crystal	space group	system	method	remark	result
Pt3Si2	R-3m	with the lattice vectors of Co3Si2	r2SCAN+rVV10	-	density of states within about 0.2 eV of the Fermi level 0.289 states/eV per atom
CuSr	Cmcm	-	r2SCAN	-	density of states within about 0.2 eV of the Fermi level 0.545 states/eV per atom; mean Fermi velocity 5.582 10⁵ m/s; Drude plasma energy (mean over directions) 4.319 eV; resistivity times mean free path, ρλ (mean over directions) 16.74 10⁻¹⁶ Ω m²
SrYAg2	P4/mmm	-	MS-B86bl	doubtful: the average over energy may be far from the value at the Fermi level itself, and can even change the other way	density of states within about 0.2 eV of the Fermi level 0.787 states/eV per atom
NbPd2	Immm	-	LAK	-	density of states within about 0.2 eV of the Fermi level 0.575 states/eV per atom; mean Fermi velocity 5.828 10⁵ m/s
Al2Co3V	P4/mmm	uniaxial [001] strain of +2.4%	LDA (VWN)	-	density of states within about 0.2 eV of the Fermi level 1.156 states/eV per atom; largest spin moment on one atom 0.000 μB
AuInNi	Imma	-	r2SCAN	-	density of states within about 0.2 eV of the Fermi level 0.439 states/eV per atom; Drude plasma energy (mean over directions) 3.200 eV; resistivity times mean free path, ρλ (mean over directions) 23.39 10⁻¹⁶ Ω m²
L12 Pd3Ti	-	biaxial ε_∥ = -2%, (001) plane	r2SCAN-L	-	density of states within about 0.2 eV of the Fermi level 0.577 states/eV per atom; mean Fermi velocity 2.108 10⁵ m/s; energy relative to the unstrained cell 10.54 meV/atom; mean in-plane stress, positive in tension -5.795 GPa
AgIn3	P4/mmm	-	WC	doubtful	density of states within about 0.2 eV of the Fermi level 0.351 states/eV per atom